Simulation summary

Q: What does SevenNet-0 (machine-learned potential) give for tetragonal Mg2GePbP4 in #82?
A: The bulk modulus is 50 GPa.

Task: estimate the TASK result for N in Immm (at 3 GPa).
Answer: mean electron effective mass 1.57 m_e

Q: What does r²SCAN give for hexagonal HfO (hafnium oxide) in #189?
A: The volume is 12.4 Å³/atom.

Q: What does PBEsol give for trigonal CdTiTeO6 in #163?
A: The mean electron effective mass is 0.51 m_e.

Task: estimate the HSE06 result for orthorhombic MgScNO in #57 (at 4.5 GPa).
Answer: volume 12.0 Å³/atom

Task: estimate the r²SCAN result for tetragonal LaNiBi2 intermetallic in #129 (on the lattice of LaNiSb2).
Answer: density of states within about 0.2 eV of the Fermi level 0.638 states/eV per atom

Q: What does r²SCAN give for scheelite-type RbReO4 (+3% biaxial strain in the (100) plane)?
A: The volume is 19.3 Å³/atom.

Task: estimate the PBEsol result for trigonal Sr3HfFeRuO9 in #156.
Answer: formation energy -2.48 eV/atom

Q: What does r²SCAN+D3(BJ) give for triclinic C11H7AuIN in #2 (at 4 GPa)?
A: The lowest optical phonon at the zone centre (negative if imaginary) is 29.41 cm⁻¹.

Task: estimate the HSE06 result for monoclinic Sr2Pb2Mg2P2BiSb in #8.
Answer: mean electron effective mass 0.39 m_e

Task: estimate the optB88-vdW result for orthorhombic La2Cu2O5 (lanthanum copper oxide) in #55.
Answer: density of states within about 0.4 eV of the Fermi level 0.247 states/eV per atom

Task: estimate the r²SCAN result for rhombohedral In6AlP3As4 in #160.
Answer: lattice constant a 3.890 Å, lattice constant c 68.24 Å, density 6.176 g/cm³ and mean distance to the nearest neighbour 2.744 Å